DFT results

DFT-PBEsol gives MgLa2Zn in Fm-3m, No. 225 a lowest zone-centre optic mode frequency (negative when imaginary) of 92.90 cm⁻¹.
EAM (force field) gives Ti5TaCo4 in P4/mmm, No. 123 a lowest zone-centre optic mode frequency (negative when imaginary) of 65.85 cm⁻¹.
MACE-MPA-0 (machine-learned potential) predicts that Rh2AgSi in P4/mmm, No. 123 has a lowest zone-centre optic mode frequency (negative when imaginary) of 84.75 cm⁻¹.
DFT-PBEsol predicts that Ir2InO6 in P-31m, No. 162 (remark: doubtful) has a lowest zone-centre optic mode frequency (negative when imaginary) of 75.03 cm⁻¹.
DFT-PBEsol predicts that NbPtAu in Cmcm, No. 63 has a lowest zone-centre optic mode frequency (negative when imaginary) of 59.06 cm⁻¹.
MACE-MPA-0 (machine-learned potential) predicts that Pd7Ni5 in C2/m, No. 12 has a lowest zone-centre optic mode frequency (negative when imaginary) of 44.11 cm⁻¹.
Stillinger-Weber (force field) gives Hg5SeTe4 in Cm, No. 8 a lowest zone-centre optic mode frequency (negative when imaginary) of 21.89 cm⁻¹.
MACE-MPA-0 (machine-learned potential) predicts that RbSnCl2I in P-1, No. 2 has a lowest zone-centre optic mode frequency (negative when imaginary) of 22.14 cm⁻¹.
DFT-PBEsol predicts that SrCa2Ga2 in P4/mbm has a lowest zone-centre optic mode frequency (negative when imaginary) of 59.34 cm⁻¹.
SevenNet-l3i5 (machine-learned potential) predicts that InAl4AsSb4 in R3m, No. 160 has a lowest zone-centre optic mode frequency (negative when imaginary) of 27.26 cm⁻¹.
DFT-PBEsol gives BaCa2Au2 in Cmc2_1, No. 36 a lowest zone-centre optic mode frequency (negative when imaginary) of 32.42 cm⁻¹.
DFT-r2SCAN predicts that CoNi2Cu in P4/mmm, No. 123 has a lowest zone-centre optic mode frequency (negative when imaginary) of 150.0 cm⁻¹.
DFT-PBEsol predicts that Lu2MoO6 in I-42m, No. 121 has a lowest zone-centre optic mode frequency (negative when imaginary) of 71.59 cm⁻¹, an average high-frequency dielectric constant of 4.346, a long-wavelength index of refraction (isotropic average) of 2.085 and a refractive index difference ne − no of -0.032.
EAM (force field) gives Fe4PdNi5 in Pmmm, No. 47 a lowest zone-centre optic mode frequency (negative when imaginary) of 37.09 cm⁻¹.
PET-MAD-S 1.6 (machine-learned potential) gives V3Cu in Cmmm a lowest zone-centre optic mode frequency (negative when imaginary) of 81.06 cm⁻¹.
DFT-PBEsol gives Pb2SnSeTe2 in P3m1, No. 156 a lowest zone-centre optic mode frequency (negative when imaginary) of 38.91 cm⁻¹.
MACE-MPA-0 (machine-learned potential) predicts that Rb4KI5 in I4/mmm, No. 139 has a lowest zone-centre optic mode frequency (negative when imaginary) of 14.86 cm⁻¹.
MACE-MPA-0 (machine-learned potential) gives LaPd2Au in Pmma, No. 51 a lowest zone-centre optic mode frequency (negative when imaginary) of 22.81 cm⁻¹.
DFT-PBEsol gives K4MgCdSn2 in P-6m2, No. 187 a lowest zone-centre optic mode frequency (negative when imaginary) of 34.19 cm⁻¹.
DFT-PBEsol gives CaYAuGe in F-43m a lowest zone-centre optic mode frequency (negative when imaginary) of 63.67 cm⁻¹.
PET-OMat-S (machine-learned potential) predicts that Sr3ZnIn in Cmcm, No. 63 has a lowest zone-centre optic mode frequency (negative when imaginary) of 40.93 cm⁻¹.
PET-OMAD-S (machine-learned potential) gives Hg2Zn3Se3Te2 in Cm a lowest zone-centre optic mode frequency (negative when imaginary) of 21.71 cm⁻¹.
PET-OMat-S (machine-learned potential) predicts that YCo4Sn6 in I-42m has a lowest zone-centre optic mode frequency (negative when imaginary) of 58.61 cm⁻¹.
PET-OMAD-S (machine-learned potential) predicts that HgBiAs in R3m has a lowest zone-centre optic mode frequency (negative when imaginary) of 46.89 cm⁻¹.
PET-OMAD-S (machine-learned potential) gives TiIn3 in I4/mmm a lowest zone-centre optic mode frequency (negative when imaginary) of 83.38 cm⁻¹.
MACE-MPA-0 (machine-learned potential) gives BaPdCuGa in R3m a lowest zone-centre optic mode frequency (negative when imaginary) of 40.28 cm⁻¹.
DFT-PBEsol predicts that CrIr3 in Pmmn has a lowest zone-centre optic mode frequency (negative when imaginary) of 112.7 cm⁻¹.
DFT-PBEsol gives Ti6RuFe in I4/mmm, No. 139 a lowest zone-centre optic mode frequency (negative when imaginary) of 159.5 cm⁻¹.
PET-OMat-S (machine-learned potential) gives YSc2Al6 in P6/mmm a lowest zone-centre optic mode frequency (negative when imaginary) of 139.8 cm⁻¹.
SevenNet-0 (machine-learned potential) gives Sc2ZrCo3 in P4/mmm, No. 123 a lowest zone-centre optic mode frequency (negative when imaginary) of 77.45 cm⁻¹.
PET-MAD-S 1.6 (machine-learned potential) predicts that RhAg2Zn5 in I4/mmm has a lowest zone-centre optic mode frequency (negative when imaginary) of 85.49 cm⁻¹.
MACE-MPA-0 (machine-learned potential) gives YScSb2 in P-3m1, No. 164 a lowest zone-centre optic mode frequency (negative when imaginary) of 97.20 cm⁻¹.